Simulation summary

With ωB97X-D3(BJ), we obtain for gaseous WOBr4⁻ (doublet, anion of: tetrabromooxotungsten) a ZPVE of 0.183 eV, a lowest harmonic vibrational frequency of 27 1/cm and a highest vibrational frequency in the harmonic approximation of 1086 1/cm.
Calculations on gaseous CH3CHF⁻ (singlet, anion of: 1-fluoroethyl radical) with ωB97X-D3(BJ) yield a ZPVE of 1.413 eV, a lowest harmonic vibrational frequency of 274 1/cm and a highest vibrational frequency in the harmonic approximation of 3045 1/cm.